Calculated properties

## Cu (space group Fm-3m), B_i-N_i defect pair, pair at 4.35 Å in a cell of 108 lattice sites, no bridging host atoms, 6 Cu in the first shell of B, 6 in that of N
PBEsol on rescaled r2SCAN geometries results
remark: not checked against measurements; the lone B has another site of nearly the same energy; may not be converged with the k-mesh
binding energy of the complex (positive if association is favoured): 0.038 eV